First-principles data

Within r²SCAN, HgLi2Se4Si (I-42m, tetragonal) is found to have an electron effective mass of 0.19 m_e.
Within LDA, CaGaH5 (F-43m, cubic) is found to have an electron effective mass of 0.34 m_e.